Calculated properties

formula, symmetry, system, theory, remark, formation energy E_f [eV]
orthorhombic NbTaTi2C4, Pmmm, "neutral C vacancy defect (next to 2 Ta and 4 Ti), 32-site supercell, all Δμ = 0 relative to the elemental phases", DFT (PBEsol), -, 0.7
Zr6MnS2, P31m, "neutral Mn-on-S antisite, 27-atom cell, from the pure elements", HSE06 hybrid DFT, doubtful: it includes the strain energy of another functional's geometry, 4.6
rhombohedral SrGe2 (strontium digermanide), R-3m, "neutral Sr vacancy defect, supercell of 24 atoms, under germanium-rich conditions", WC, doubtful: it includes the strain energy of another functional's geometry, 1.4
tetragonal AlPt4Mg2Si3, P-4m2, "neutral Pt vacancy defect (site 1 of 3), 40-site supercell, all Δμ = 0 relative to the elemental phases", MACE-MPA-0 (machine-learned potential), -, 1.7